First-principles data

compound  symmetry  system  functional  result
WTaS2Se2  P-6m2, hexagonal  Li_i^0, 24 atoms per supercell, pure elements as reference  PBE+D3(BJ)  ΔEf -1.5 eV
In6PAs4Sb  R3, rhombohedral  -  GGA-PBE  length of lattice vector a 7.586 Å; unit-cell parameter c 21.58 Å